orthorhombic zirconium titanate (Cmmm, No. 65), +2% biaxial strain parallel to (001), zero out-of-plane strain
functional: PBE
hole mass (harmonic mean over directions): 2.575 m_e
energy relative to the unstrained cell: 11.06 meV/atom
mean in-plane stress, positive in tension: 7.484 GPa

LaY2LuO6 (Cm), +1.5% biaxial strain in the (100) plane
functional: PBE
remark: doubtful
hole mass (harmonic mean over directions): 2.886 m_e